Calculated properties

When Ti solute at the Σ5(210)[001] STGB in fcc Rh (substituting for Rh 2.8 Å from the boundary plane, one solute atom per 0.81 nm²) is calculated with r2SCAN (remark: this method missed its lab check), the energy of the segregated solute minus that of the solute on a substitutional site in bulk Rh is -0.07 eV.